Computed values

When Pt_Bi (next to 3 S) in Bi3Te2S (P-3m1) (1 in 18) is calculated with OFR2 (remark: doubtful: it includes the strain energy of another functional's geometry), the ΔE_sub is 1.36 eV.
When As_Nb in NbInO4 (P2/c) (1 in 4) is calculated with DFT (PBEsol), the ΔE_sub is 5.49 eV.
When Sb_Te in HgCd3Te4 (I-42m) (1 in 16) is calculated with HSE06 hybrid DFT (remark: doubtful: it includes the strain energy of another functional's geometry), the ΔE_sub is 1.80 eV.
When Pd_Ni (site 1 of 2) in Al2Ni3 (Fdd2) (1 in 18) is calculated with r2SCAN+rVV10, the ΔE_sub is -0.24 eV.
We ran DFT (PBEsol) on Ga substituting for Sn (site 1 of 2) in Sn2Ge9Si (P3m1) (1 in 8) (remark: doubtful) and found that its ΔE_sub is -0.28 eV.
We ran HSE06 hybrid DFT on Cd substituting for Zn (site 1 of 3) in Sr2Ag3Zn4Sn (C222) (1 in 12) (remark: doubtful: it includes the strain energy of another functional's geometry) and found that its ΔE_sub is -0.04 eV.
When Li substituting for Ti in ZrTiSe4 (P2/m) (1 in 4) is calculated with r2SCAN+D3(BJ), the ΔE_sub is 3.54 eV.
We ran DFT (PBEsol) on Co_Ga in GaZn3O4 (I-42m) (1 in 4) and found that its ΔE_sub is 1.45 eV.
We ran SG4 on Hf_V in V2Ti2GeSi (P4mm) (1 in 8) (remark: doubtful: it includes the strain energy of another functional's geometry) and found that its ΔE_sub is 0.80 eV.
When Zn_Ni (next to 2 Co, 2 Mn, 6 Ni and 2 Pd) in Ni3Pd3CoMn (P4mm) (1 in 12) is calculated with AM05 (remark: doubtful: it includes the strain energy of another functional's geometry), the ΔE_sub is -0.44 eV.
We ran r2SCAN meta-GGA on Li_Cr (14-fold site) in δ-Cr (1 in 32) and found that its ΔE_sub is 2.32 eV.
We ran HSE06 hybrid DFT on Sb_Se (next to 3 Cu and 1 Si) in Cu2SiSe3 (Imm2) (1 in 15) and found that its ΔE_sub is 2.09 eV.
When Si substituting for Ga (next to 4 Sb) in Ga5PSb4 (I-4) (1 in 20) is calculated with r2SCAN meta-GGA (remark: doubtful), the ΔE_sub is 1.34 eV.
We ran rVV10 on N_S (site 1 of 3) in SnHfS3Se (P-1) (1 in 12) and found that its ΔE_sub is 2.92 eV.
We ran MACE-MPA-0 (machine-learned potential) on Ru_Rh in Cu5Pd2Rh (Fmmm) (1 in 4) and found that its ΔE_sub is 0.99 eV.
We ran HSE06 hybrid DFT on Hg_Zn (next to 8 Hf, 1 Pt and 5 Zn) in Zn4PtHf5 (P4/mmm) (1 in 16) (remark: doubtful: it includes the strain energy of another functional's geometry) and found that its ΔE_sub is 0.45 eV.
We ran DFT (PBEsol) on Pt substituting for Ir (site 2 of 2) in Mg3IrO6 (R-3) (1 in 4) (remark: not the ground state; doubtful: two programs disagree under PBEsol) and found that its ΔE_sub is 1.10 eV.
When Hg_In (12-fold site) in In5FeLa (P4/mmm) (1 in 20) is calculated with r2SCAN meta-GGA (remark: not the ground state), the ΔE_sub is 0.13 eV.
We ran DFT (PBEsol) on Al_Ge (site 2 of 5) in Sn6Ge5Si (P3m1) (1 in 15) and found that its ΔE_sub is -0.25 eV.
We ran DFT (PBEsol) on Pb substituting for In (next to 6 Au and 4 Cu) in Au3CuIn2 (P4mm) (1 in 8) and found that its ΔE_sub is 0.74 eV.
We ran r2SCAN meta-GGA on Pb_Si in thortveitite-type Y2Si2O7 (1 in 6) and found that its ΔE_sub is 8.15 eV.
We ran r2SCAN+SOC on Lu_Sr in antiperovskite SnSr3O (1 in 24) (remark: doubtful: it includes the strain energy of another functional's geometry) and found that its ΔE_sub is 0.73 eV.
We ran HSE06 hybrid DFT on Bi substituting for Sc in ScZr3O (Pm-3m) (1 in 8) (remark: doubtful) and found that its ΔE_sub is -0.28 eV.
When Fe_Ga (site 1 of 2) in AlGa2InAs4 (Pmm2) (1 in 8) is calculated with HSE06 hybrid DFT (remark: doubtful: it includes the strain energy of another functional's geometry), the ΔE_sub is 1.34 eV.